| compound | symmetry | functional | remark | cell volume per atom [A^3/atom] |
|---|---|---|---|---|
| Cs4BeP2 | R-3m | PBE0+SOC | - | 40.8 |
| pyrite-type GeN2 | Pa-3 | GGA-PBEsol | - | 8.6 |
| TlY2RbS4 | P-6m2, No. 187 | GGA-PBEsol | - | 25.7 |
| ordered CoSi0.25Ge0.75 | Cm, No. 8 | r²SCAN | - | 12.5 |
| CsCuCdSeS | C2/m | vdW-DF2 | - | 31.9 |
| VB3 | C2/m | r²SCAN+rVV10 | - | 7.7 |
| Pt5PdCo6 | Immm | EAM (force field) | - | 12.9 |
| Nb4VSn2 | R-3m | SevenNet-0 (machine-learned potential) | - | 18.7 |
| BiFeBa2O6 | Fm-3m, No. 225 | r²SCAN | not the ground state | 14.2 |
| thallium carbonate (Tl2CO3) | C2/m, No. 12 | HSE | - | 20.9 |
| PdAu2Sn2Sb2 | C2/m | GGA-PBEsol | - | 22.8 |
| Ag2Cr2TiSe6 | P-31m | GGA-PBEsol | - | 20.0 |
| ScNiGa | Imma | GGA-PBEsol | - | 14.8 |
| Ag3PSe4 | P-43m | PET-OMAD-S (machine-learned potential) | - | 24.3 |
| BiSb3S2Se2Te2 | Pm | HSE06+D3 | - | 28.6 |
| LaPt4CuAlGa | P2/m | PET-OMat-S (machine-learned potential) | - | 17.7 |